Calculated properties

Within HSE06, ordered Hg₀.₂₅Zn₀.₇₅S₀.₂₅Te₀.₇₅ (Amm2) is found to have a lattice constant a of 4.314 Å, a lattice constant b of 8.581 Å, a lattice constant c of 12.15 Å, a density of 5.993 g/cm³, a mean distance to the nearest neighbour of 2.533 Å and a shortest distance between two atoms of 2.374 Å.
Ti replacing Ta in Ga₃IrTa₂ (P6₃/mmc) (1/12 substitution) was studied in r²SCAN, where its lattice constant a equals 5.102 Å, its lattice constant c equals 8.070 Å, its mean distance from the doped site to its 16 nearest neighbours equals 2.990 Å and its change in volume per atom equals -0.049 %.
Within r²SCAN, Ga replacing In in ordered HgIn₀.₅Al₀.₅Cl₂ (Cm) (1/4 substitution) is found to have a lattice constant a of 6.130 Å, a lattice constant b of 13.06 Å, a lattice constant c of 6.298 Å, a mean distance from the doped site to its 8 nearest neighbours of 3.155 Å and a change in volume per atom of -1.683 %.
Within r²SCAN, KSrSb (P63/mmc) is found to have a lattice constant a of 5.831 Å, a lattice constant c of 7.193 Å, a density of 3.896 g/cm³, a mean distance to the nearest neighbour of 3.443 Å and a shortest distance between two atoms of 3.366 Å.
Within r²SCAN, Pt replacing Pd (site 3 of 3) in Pd₅Sn (C2/m) (1/30 substitution) is found to have a lattice constant a of 8.678 Å, a lattice constant b of 4.039 Å, a lattice constant c of 5.581 Å, a mean distance from the doped site to its 12 nearest neighbours of 2.811 Å and a change in volume per atom of 0.077 %.
Co replacing Cu in Al₂CuPd (P4/mmm) (1/8 substitution) was studied in r²SCAN, where its lattice constant a equals 4.221 Å, its lattice constant c equals 3.033 Å, its mean distance from the doped site to its 8 nearest neighbours equals 2.536 Å and its change in volume per atom equals -0.697 %.
Sb replacing Bi in Bi₂MoO₆ (P4₂/mnm) (1/8 substitution) was studied in r²SCAN, where its lattice constant a equals 4.996 Å and its change in volume per atom equals 0.073 %.
S substituting for O (site 1 of 9) in Zn3BPO7 (Cm) (1 in 28) was studied in HSE06, where its lattice constant a equals 9.690 Å, its lattice constant b equals 12.92 Å, its lattice constant c equals 4.938 Å, its mean distance from the doped site to its nearest neighbour equals 2.045 Å and its change in volume per atom equals 1.275 %.